First-principles data

gallium arsenide (GaAs), defect pair of silicon incorporated on the gallium sublattice and an interstitial hydrogen atom (Si_{Ga}–H_{i}), charge +1, spin 1/2, about C3v symmetry, nucleus: As with 4 Ga at 2.44 to 2.45 Å, 8.5 Å from the atom with the most spin, mean of 3 alike; r2SCAN on HSE06 geometries (remark: this charge is never the stable one; the isotropic part lacks core polarization; in a test radical the isotropic part was over 25% off the all-electron value); Fermi contact hyperfine constant of ⁷⁵As: 17.3 MHz; axial hyperfine interaction parameter b for ⁷⁵As (where A∥ = a + 2b): 2.59 MHz